Computed values

| formula | space group | case | method | remark | result |
|---|---|---|---|---|---|
| Ta4Ga3Al | Pmm2 | +0.5% uniaxial strain along [001] | HISS+SOC | - | density of states within about 0.2 eV of the Fermi level 0.147 states/eV per atom; energy relative to the unstrained cell 0.374 meV/atom; uniaxial stress, positive in tension 1.246 GPa |
| Al4AuNiSr2 | #38 | - | MGGAC | - | density of states within about 0.2 eV of the Fermi level 0.425 states/eV per atom |
| PbS | #221 | P = 6 GPa | PBEsol+D3 | doubtful | density of states within about 0.2 eV of the Fermi level 0.417 states/eV per atom |
| AuNiSr2 | #194 | - | optB86b-vdW | - | density of states within about 0.2 eV of the Fermi level 0.765 states/eV per atom |
| YAu2Al2 | I4/mmm | - | r2SCAN+SOC | - | density of states within about 0.2 eV of the Fermi level 0.486 states/eV per atom |
| MoPt4Ta | #47 | cell parameters taken from VMoPt4 | PBEsol | - | density of states within about 0.2 eV of the Fermi level 0.545 states/eV per atom |
| Au5Sn | #12 | - | r2SCAN | - | density of states within about 0.2 eV of the Fermi level 0.272 states/eV per atom |
| B3CHf2 | #44 | -3% strain applied along the [010] axis | r2SCAN | - | density of states within about 0.2 eV of the Fermi level 0.274 states/eV per atom; energy relative to the unstrained cell 8.105 meV/atom; uniaxial stress, positive in tension -8.914 GPa |
| Cu2Ni3Sn2 | #8 | shear strain of +4.5% between the [100] and [010] directions | LDA | - | density of states within about 0.2 eV of the Fermi level 0.638 states/eV per atom |
| AlIr2Nb | #225 | - | BLYP | - | density of states within about 0.2 eV of the Fermi level 1.462 states/eV per atom; mean Fermi velocity 2.252 10⁵ m/s |
| CuSiY | #129 | P = 3 GPa | PBEsol | - | density of states within about 0.2 eV of the Fermi level 0.388 states/eV per atom |
| Fe5Sc4Zr | #123 | P = 6 GPa | r2SCAN+rVV10 | doubtful | density of states within about 0.2 eV of the Fermi level 1.104 states/eV per atom; spin polarisation near the Fermi level -53.95 %; largest spin moment on one atom 2.421 μB |
| Al4Ru5W | #123 | P = 5 GPa | LAK | - | density of states within about 0.2 eV of the Fermi level 0.662 states/eV per atom |
| AuLi2Sb | #216 | -0.75% strain applied along the [110] axis | LDA | - | density of states within about 0.2 eV of the Fermi level 0.087 states/eV per atom; energy relative to the unstrained cell 0.139 meV/atom; uniaxial stress, positive in tension -0.338 GPa |
| PdPbI6 | R-3m | - | PBEsol | doubtful: the average over energy may be far from the value at the Fermi level itself, and can even change the other way | density of states within about 0.2 eV of the Fermi level 0.431 states/eV per atom |
| Mg3VIr4 | R-3m | - | PBEsol | - | density of states within about 0.2 eV of the Fermi level 0.400 states/eV per atom |
| RhTi | #123 | (001) in-plane biaxial strain of -2% | r2SCAN-L | - | density of states within about 0.2 eV of the Fermi level 1.204 states/eV per atom; mean Fermi velocity 3.661 10⁵ m/s; mean in-plane stress, positive in tension -5.479 GPa |
| ordered AuCd0.5Zn0.5 | #123 | - | GAM | - | density of states within about 0.2 eV of the Fermi level 0.254 states/eV per atom; mean Fermi velocity 11.89 10⁵ m/s |
| SnTe | #194 | cell parameters taken from PbTe | TASK | - | density of states within about 0.2 eV of the Fermi level 0.039 states/eV per atom |
| B2Ga2Ru3 | #65 | cell parameters taken from Ru3Al2B2 | HSE06 | - | density of states within about 0.2 eV of the Fermi level 0.250 states/eV per atom |
| Fe4GaGeNi2 | #115 | - | PBEsol | - | density of states within about 0.2 eV of the Fermi level 0.755 states/eV per atom; spin polarisation near the Fermi level -36.60 %; largest spin moment on one atom 2.602 μB |
| Heusler Fe2MnSi | - | (001) in-plane biaxial strain of +2% | PBEsol | - | density of states within about 0.2 eV of the Fermi level 0.837 states/eV per atom; mean Fermi velocity 1.445 10⁵ m/s; spin polarisation near the Fermi level 94.88 %; largest spin moment on one atom 2.387 μB; magnetocrystalline anisotropy (positive for an easy axis) -0.002 meV/atom; magnetocrystalline anisotropy per volume (positive for an easy axis) -0.025 MJ/m³ |
| Y2Zn2In | P4/mbm | - | r2SCAN | doubtful | density of states within about 0.2 eV of the Fermi level 0.741 states/eV per atom |
| AgAu2Ca3Tl3 | #189 | (0001) in-plane biaxial strain of +3% | TM | doubtful | density of states within about 0.2 eV of the Fermi level 0.567 states/eV per atom |
| Bi2CdSn | #225 | P = 3 GPa | PBEsol | - | density of states within about 0.2 eV of the Fermi level 0.567 states/eV per atom; mean Fermi velocity 8.910 10⁵ m/s |
| SnTe2 | #186 | biaxially strained by -3% in the (0001) plane, cell otherwise fixed | rev-vdW-DF2 | doubtful | density of states within about 0.2 eV of the Fermi level 0.549 states/eV per atom |
| IrTa2W2 | #139 | - | PBEsol | - | density of states within about 0.2 eV of the Fermi level 0.728 states/eV per atom; shear modulus (Hill average) 81.38 GPa; Young's modulus (Hill average) 223.0 GPa; elastic constant C11 362.6 GPa; elastic constant C12 291.1 GPa; elastic constant C13 214.4 GPa |
| Hf3Ti2In3 | Immm | +3.6% shear strain between [001] and [100] | optB88-vdW | - | density of states within about 0.2 eV of the Fermi level 0.824 states/eV per atom |
| GeNi2PtSc4 | #166 | - | PBEsol | - | density of states within about 0.2 eV of the Fermi level 0.694 states/eV per atom; shear modulus (Hill average) 41.93 GPa; Young's modulus (Hill average) 112.8 GPa; elastic constant C11 183.1 GPa; elastic constant C12 97.50 GPa; elastic constant C13 83.02 GPa |
| Au2GeS3 | #44 | - | PBEsol | - | density of states within about 0.2 eV of the Fermi level 0.254 states/eV per atom |
| Au4Ag4Pb | I4/mmm | - | r2SCAN | - | density of states within about 0.2 eV of the Fermi level 0.269 states/eV per atom |
| AlCo4Mn2Sn | #166 | cell parameters taken from Mn2Co4AlGe | r2SCAN | - | density of states within about 0.2 eV of the Fermi level 0.393 states/eV per atom; spin polarisation near the Fermi level 58.21 %; shear modulus (Hill average) 129.2 GPa; Young's modulus (Hill average) 332.3 GPa; elastic constant C11 465.0 GPa; elastic constant C12 170.0 GPa |